{"formula": "hexagonal Be3AlPBi2", "sg": "P-6m2", "xc": "PBE", "ΔEf [eV/atom]": 0.26}